CuCd2InS4 (I-42m, #121) by HISS (remark: without LO-TO splitting) → top optical phonon 330 cm-1
Nb2AuC (R-3m, #166) by DFT (PBEsol) (remark: without LO-TO splitting) → top optical phonon 666 cm-1
CuGa3As2Se2 (P-4m2, #115), at 3 GPa by HSE06 hybrid DFT (remark: without LO-TO splitting) → top optical phonon 293 cm-1
InB3P2As2 (Cm, #8) by DFT (PBEsol) (remark: without LO-TO splitting) → top optical phonon 739 cm-1